With r2SCAN meta-GGA, we obtain for Rb4KAgTe2H2 in I4/mmm (remark: doubtful: the cell and its end members may not have kept one structure) a mixing energy relative to Rb2KTeH and Rb2AgTeH in the P4/mmm structure of -46.54 meV per atom.